Simulation summary

Compound & Case & Functional & Remark & Result \\
\hline
aqueous-phase [Rh(NH₃)₃(H₂O)₃]3+ & octahedral, singlet & ωB97M-V/SMD//B3LYP-D4 with no outer waters & - & HOMO energy -11.462 eV; LUMO energy level (E_LUMO, potentially a diffuse state) 0.094 eV; continuum-model energy of solvation -1905.3 kJ mol⁻¹; electric dipole moment μ (centre-of-mass origin) 2.36 D \\
aqueous [Co(C2H5O7P2)(H2O)3] & octahedral, quintet, ligand bound by 1 alcohol O and 2 phosphoryl O, protonated at phosphoryl O ×2; ligand, in any protonation state: 1-hydroxyethane-1,1-diphosphonate & ωB97M-V/SMD//B3LYP-D4 with no outer waters & a ligand is largely a radical, so the oxidation state is only formal & HOMO energy -9.551 eV; LUMO energy level (E_LUMO, potentially a diffuse state) -2.304 eV; continuum-model energy of solvation -260.0 kJ mol⁻¹; dipole magnitude 22.30 D \\
[Zr(H₂PO₄)₂(H₂O)₆]2+ in water & square antiprismatic, singlet, ligand bound by 2 phosphoryl O, protonated at phosphoryl O ×4; ligand, in any protonation state: phosphate & ωB97M-V/SMD//B3LYP-D4 with no outer waters & - & HOMO energy -11.106 eV; LUMO energy level (E_LUMO, potentially a diffuse state) 0.337 eV; continuum-model energy of solvation -1022.2 kJ mol⁻¹; electric dipole moment μ (centre-of-mass origin) 31.31 D \\
aqueous [MoO(C4H4O6)(OH)(H2O)2] & distorted octahedral, doublet, ligand bound by 1 alcohol O and 1 carboxyl O, protonated at alcohol O and carboxyl O; ligand, in any protonation state: L-tartrate & ωB97M-V/SMD//B3LYP-D4 with no outer waters & - & HOMO energy -8.945 eV; LUMO energy level (E_LUMO, potentially a diffuse state) -0.199 eV; continuum-model energy of solvation -135.8 kJ mol⁻¹; dipole magnitude 6.64 D \\